First-principles data

Task: estimate the CCSD(T)//ωB97X-D3(BJ) result for the gas-phase EI fragmentation pathway FeF(CO)3 + e⁻ → Fe(CO)3 + F⁺ + 2e⁻ (remark: not checked against measurements; some of this molecule's thresholds have a large triples correction; a ground state's spin is unsure; spin-contaminated).
Answer: thermochemical onset at 0 K 21.78 eV

Task: estimate the PBEsol result for N diffusion along the coincidence interface of W(001) with TiN(001) (near-coincidence 8:9 cell, rotated through 45°, TiN layer under -0.2% and -0.2% in-plane strain) (remark: the same calculation in r2SCAN missed its lab check; an idealized interface; metastable, as the host can rebuild around the defect).
Answer: E_segr vs the solute in its ground-state site in bulk W (<0 = bound) -3.26 eV

Task: estimate the r2SCAN-D4//ωB97X-D3(BJ) result for the gas-phase dissociation AsH(NEtMe)2 → AsH(NEtMe) + NEtMe (remark: not checked against measurements).
Answer: ΔE_diss(0 K) 1.98 eV

Task: estimate the r2SCAN+rVV10 result for the ligand transfer F* + Al(CH3)3 → CH3* + AlF(CH3)2, which hands CH3 to a top Al atom (originally bonded to 2 O and 2 F; already with 1 CH3 in place of as many F) on fluorinated α-Al2O3(0001), with 10.2 F per nm² (1.37 nm² cell) (remark: the saddle may be that of another motion; the starting surface has a lower form).
Answer: Bader charge of the reacting F atom in the activated complex -0.93 e and Bader charge of the reacting C atom in the activated complex -0.74 e

Q: What does r2SCAN give for P at an Ti site in a-TiSi (mean value over the sites sampled) (remark: a learned potential made the glass)?
A: The q_Bader(P) is -1.22 e, the volume of the Bader basin of P is 19.9 Å^3, the P magnetic moment is 0 μB and the nearest-neighbour distance from P is 2.38 angstrom.

Task: estimate the HISS result for a substitutional carbon impurity at the lanthanum site in hexagonal La2O3 (net spin moment: 3 μB for charge +4, 2 μB for charge +3, metastable defect configuration for charge +3) (remark: it has rearranged away from the named sites; the same atoms are lower as another defect; the spin is unsure; the host itself traps this carrier about as well; this method missed its lab check).
Answer: E(+4/+3) - E_VBM 0.89 eV and E_CBM - E(+4/+3) 5.00 eV

Task: estimate the r2SCAN molecular dynamics result for the recoil ejection of SiF2 from the surface of (0001) surface of α-quartz SiO2, originally bare and siloxane-terminated, then dosed with 4.9 HF per nm² (SiF2 given 17.77 eV along the outward surface normal as one unit, bound by 2 Si-O bonds, Si 1.34 Å beneath the top atom, 1.44 nm² cell, T = 0 K, one MD run, leaving fragment counted as the kicked atoms and any ligands that stayed on them, without those that detached) (remark: may be off, as the trajectory didn't conserve energy well).
Answer: maximum decelerating force on the outgoing fragment 9.56 eV/Å and rise of the departing fragment at the maximum attractive force 1.14 angstrom

Q: What does r2SCAN give for an O atom (neighbours Zn at 1.92 Å (which has 4 O), Zn at 2.00 Å (5 O), In at 2.02 Å (4 O); 2.41 Å from the defect) at an O vacancy with one H 2.9 Å away (charge -1; as H on metal; the missing O was bonded to 1 Ga and 2 Zn; the metals nearest to the vacant site are Ga at 1.5 Å, Zn at 1.7 Å, Zn at 1.8 Å, Zn at 2.7 Å and Ga at 3.3 Å) in amorphous In-Ga-Zn-O (In:Ga:Zn = 1:3:6) (remark: such values missed their lab check; a learned potential made the glass; metals trap two of the electrons, and in HSE06 such forms are almost never as stable as charge +1)?
A: The C_Q(¹⁷O) is -4.97 MHz and the EFG asymmetry parameter η is 0.76.

Q: What does r2SCAN + T-matrix and Boltzmann transport give for V on Zn's site in ZnInGaO4 in R3m (ordered model, charge +1, 2 unpaired electrons, no free-carrier scattering, 1e20 defects/cm³, averaged over directions) (remark: this method missed its lab check on dopants that give free carriers; leaves out scattering by the defect's spin or reorientation; the real, disordered material conducts heat much less well)?
A: The phonon thermal conductivity at 300 K with the defect's mass mismatch but unchanged force constants is 23.7 W/m-K.

Task: estimate the r2SCAN result for decohesion at a (111) layer of copper atoms substituting for rhodium in Rh in Fm-3m, cubic (Cu at the cleaved surface after relaxation, Cu areal density 4.0 nm⁻², i.e. 1 per 4 in-plane primitive cells, uncharged cell, interlayer spacing 2.19 Å at the cut) (remark: r2SCAN probably overstates the clean faces' magnetism).
Answer: Cu Bader charge 0.19 e, shortest copper-rhodium distance 2.685 angstrom and height h_Cu above the highest host surface atom 0.04 angstrom

Q: What does rev-vdW-DF2//r2SCAN+rVV10 give for the etch step (*Si)SiBr3 + HBr(g) → *SiH + SiBr4(g) (HBr breaking the last Si-Si back bond; once the site has reacted with 2 HBr) on hydrogen-terminated silicon (111) with one Si-H bond per top-layer atom (cell area 1.15 nm²) (remark: r2SCAN+rVV10 missed its lab check on barriers)?
A: The ΔE‡ relative to the adsorbed reactants is 1.35 eV, the energy of the transition state with respect to the infinitely separated reactants is 1.12 eV and the effective activation energy E_a,eff (largest rise from any state to any subsequent state, desorption included) is 1.35 eV.

Q: What does r2SCAN give for Ge segregant at the N-terminated Ru(0001)/TiN(111) coincidence interface (solute on an Ru site 0.8 Å from the interface, one per 1.01 nm², 16:13 cell match, 13.9° rotation, TiN strain 0.3% and 0.3%) (remark: not checked against measurements; an idealized interface, with no sites tried inside the TiN)?
A: The energy of the segregated solute minus that of the solute on a substitutional site in bulk Ru is -0.07 eV.